With r2SCAN, we obtain for interstitial H in a stack of amorphous HfO2 between W(110) electrodes with 6.2 more O per nm² (1.2 Å from the electrode's outer plane at interface 1, 8.8×10¹³ per cm²) (remark: one site in one model; not checked against measurements) a formation energy at the metal gate Fermi level, chemical potential from H2 molecules of -0.54 eV.
With LAK, we obtain for O interstitial in an Ru(0001)/amorphous Al2O3/Ru(0001) stack (depth in electrode 3.5 Å (from interface 1), sheet density 10.5×10¹³ cm⁻²) (remark: one site in one model; not checked against measurements) a formation energy at the metal gate Fermi level, chemical potential from O2 molecules of 1.02 eV.
Calculations on interstitial B in an amorphous SiO2 stack with Ru(0001) electrodes on both sides and 1.1 extra O per nm² (interface #1, 1.4 Å from the electrode's outermost atomic layer, 10.5×10¹³/cm²) with LAK (remark: one site in one model; not checked against measurements) yield a formation energy at the electrode's Fermi level (against α-rhombohedral B) of -1.09 eV.
Calculations on an O vacancy in a stack of orthorhombic Hf0.5Zr0.5O2 between W(001) electrodes (1.9 Å from the electrode's outer plane at interface 2, at a site bonded to 1 W + 2 Zr, 7.5×10¹³ per cm²) with LAK (remark: one site in one model; not checked against measurements) yield a formation energy at the metal gate Fermi level, chemical potential from O2 molecules of 5.31 eV, an O scavenging energy, site to electrode interstitial (negative if favorable) of 5.31 eV and a segregation energy of this site's O to the nearer interface (negative = segregation favored) of 0.40 eV.
With LAK, we obtain for an oxygen vacancy in a stack of a-Al2O3 between two TaN(001) electrodes (in a-Al2O3, 5.2 Å from the outermost atomic plane of the electrode at interface 1, coordinated by 3 Al, 8.0×10¹³ cm⁻²) (remark: one site in one model; includes a wider rearrangement of the stack; not checked against measurements) a formation energy at the metal gate Fermi level, chemical potential from O2 molecules of 5.45 eV and a segregation energy of this site's O to the nearer interface (negative = segregation favored) of 0.05 eV.
Calculations on the Si site occupied by Ta in a stack of amorphous SiO2 between two TaN(001) contacts with an extra 4.0 O per nm² (2.2 Å from the electrode surface plane at interface 1, coordinated by 4 O, 8.0×10¹³ cm⁻²) with HSE06 (remark: one site in one model; the defect moves or rebonds away from this site; includes another atom's leaving its site; a hybrid's energy for a metal is a doubtful reference; not checked against measurements) yield a formation energy at the electrode's Fermi level (against bcc Ta and Si) of -0.16 eV.
With HSE06, we obtain for one Si atom replacing Mo in the Mo(110)/a-SiO2/Mo(110) structure with 1.8 added O per nm² (electrode surface layer at interface 1, local coordination 6×Mo + 2×O, areal concentration 8.9×10¹³ cm⁻²) (remark: one site in one model; includes another atom's leaving its site; includes a wider rearrangement of the stack; a hybrid's energy for a metal is a doubtful reference; not checked against measurements) a formation energy at the electrode's Fermi level (against Si and bcc Mo) of -1.66 eV.
Calculations on Al on N's site in a stack of monoclinic ZrO2(010) between TiN(001) electrodes with 5.5 more O per nm² (2.0 Å from the electrode's outer plane at interface 1, at a site bonded to 5 Ti, 9.2×10¹³ per cm²) with PBEsol (remark: one site in one model; the defect moves or rebonds away from this site; includes another atom's leaving its site; not checked against measurements) yield a formation energy at the electrode's Fermi level (against fcc Al and N2 molecules) of -3.04 eV.
Calculations on O interstitial in a TiN(001)/monoclinic HfO2(010)/TiN(001) stack (at a distance of 4.1 Å from the surface atomic plane of the electrode at interface 1, within monoclinic HfO2, areal concentration 9.4×10¹³ cm⁻²) with HSE06 (remark: one site in one model; includes another atom's leaving its site; includes a wider rearrangement of the stack; only one void was searched; not checked against measurements) yield a formation energy at the metal gate Fermi level, chemical potential from O2 molecules of -6.06 eV.
With r2SCAN, we obtain for V_O in an o-phase Hf0.5Zr0.5O2 MIM capacitor (TiN(111) electrodes, 5.6 added O per nm²) (interface 1, 4.1 Å between the site and the outermost electrode plane, in o-phase Hf0.5Zr0.5O2, nearest neighbours 2 Hf and 2 Zr, 6.3·10¹³ cm⁻²) (remark: one site in one model; not checked against measurements) a formation energy at the metal gate Fermi level, chemical potential from O2 molecules of 6.12 eV, an O scavenging energy, site to electrode interstitial (negative if favorable) of 7.25 eV, an O scavenging energy, site to pre-existing electrode N vacancy (negative if favorable) of 1.19 eV and a segregation energy of this site's O to the nearer interface (negative = segregation favored) of 1.50 eV.
With r2SCAN, we obtain for interstitial O in a stack of amorphous HfO2 and amorphous SiO2 between TiN(001) electrodes with 1.7 more O per nm² (2.0 Å from the electrode's outer plane at interface 1 (with the amorphous HfO2), 8.6×10¹³ per cm²) (remark: one site in one model; the defect moves or rebonds away from this site; includes a wider rearrangement of the stack; not checked against measurements) a formation energy at the metal gate Fermi level, chemical potential from O2 molecules of -4.69 eV.
With LAK, we obtain for C-for-O substitution in the amorphous Al2O3 layer of an Mo(110)-electrode stack (electrode surface layer at interface 1, local coordination 1×Al + 3×Mo, areal concentration 8.9×10¹³ cm⁻²) (remark: one site in one model; the defect moves or rebonds away from this site; not checked against measurements) an energy of formation with respect to graphite and isolated O2 molecules, with the Fermi level set by the electrode of 4.98 eV.
Calculations on O-for-N substitution in a monoclinic HfO2(001) stack with TaN(001) electrodes on both sides (4.3 Å into the electrode, measured from interface 1, bonded to 6×Ta, 7.5×10¹³/cm²) with r2SCAN (remark: one site in one model; includes a wider rearrangement of the stack; not checked against measurements) yield an E_f(EF,electrode) relative to molecular O2 and molecular N2 of -1.16 eV.
Calculations on C-for-O substitution in a monoclinic HfO2(001) stack with TaC(001) electrodes on both sides (interface #1, 1.3 Å from the electrode's outermost atomic layer, first shell of 2 Hf and 1 Ta, 7.5×10¹³/cm²) with LAK (remark: one site in one model; the defect moves or rebonds away from this site; not checked against measurements) yield an energy of formation with respect to graphite and isolated O2 molecules, with the Fermi level set by the electrode of 5.84 eV.
Calculations on O interstitial in an Pt(111)/amorphous HfO2/Pt(111) stack (interface #1, 1.7 Å from the electrode's outermost atomic layer, 9.9×10¹³/cm²) with HSE06 (remark: one site in one model; the defect moves or rebonds away from this site; includes a wider rearrangement of the stack; run without spin; not checked against measurements) yield a formation energy at the metal gate Fermi level, chemical potential from O2 molecules of -1.17 eV.
Calculations on a Ti vacancy in a stack of amorphous HfO2 between Ti3AlC(001) electrodes (first atomic layer on the electrode side of interface 1, site bound to 4 Al, 1 C and 1 O, 7.2×10¹³ defects/cm²) with HSE06 (remark: one site in one model; includes a wider rearrangement of the stack; run without spin; a hybrid's energy for a metal is a doubtful reference; not checked against measurements) yield a formation energy at the electrode's Fermi level (against hcp Ti) of 2.76 eV.